cubic GaAs (space group F4̄3m), N_As at the As core of the 30° Shockley partial dislocation, Burgers vector 1/6⟨112⟩, line along ⟨110⟩, glide plane (111), core structure: glide set, with its core atoms paired along the line, one defect per 16.0 Å of line by r²SCAN => d_min(N–X) in bulk, X = any neighboring atom, charge state 0 2.07 Å, Lowdin charge of N, bulk defect in charge state 0 -0.71 e, ΔV_rel (bulk, q = 0) -29.3 Å3